Simulation summary

crystal; case; method; remark; C_Q(⁶⁹Ga) [MHz]; spin density integrated over the atom's Voronoi cell [electrons]
α-gallium nitride; Ge at the Ga position next to a Ga vacancy, charge +1, spin 3/2, about C1 symmetry, nucleus: Ga with 4 N at 1.93 to 1.94 Å, 1.93 Å from the atom with the most spin; PBEsol on HSE06 geometries; the ground state is unsure; 9.43; -0.001